First-principles data

With r²SCAN, we obtain for an O atom (bonded to 4 Zn; 3.11 Å from the defect) at an O vacancy holding one H (charge +1; as H on metal; the missing O was bonded to 2 Ga and 2 Zn; nearest metals Ga at 1.8 Å, Ga at 2.1 Å, Zn at 2.4 Å, Zn at 2.4 Å and Zn at 3.5 Å) in amorphous Ga-Zn mixed oxide with a molar Ga-to-Zn ratio of 1:1 (remark: not checked against measurements; a learned potential made the glass; without the cell's charged background, about 0.2 eV higher per unit of positive charge; with the core hole its sign may differ) an initial-state O 1s binding-energy shift (relative to its element's mean in the defect-free film) of -0.01 eV and an initial-state O 1s binding-energy shift (relative to the same atom without the defect) of 0.15 eV.
With r²SCAN, we obtain for an O atom (bonded to 1 Ga and 2 Zn; 3.19 Å from the defect) at interstitial H (charge -1; as H on metal; nearest metals Zn at 1.7 Å, Zn at 1.7 Å, Ga at 2.5 Å, Ga at 3.1 Å and Ga at 3.3 Å) in amorphous Ga-Zn oxide (Ga:Zn = 2:1) (remark: not checked against measurements; a learned potential made the glass; usually not the lowest form at this charge; includes a lasting rearrangement of the glass; without the cell's charged background, about 0.2 eV higher per unit of positive charge; with the core hole its sign may differ) an initial-state O 1s binding-energy shift (relative to its element's mean in the defect-free film) of -0.90 eV and an initial-state O 1s binding-energy shift (relative to the same atom without the defect) of -0.18 eV.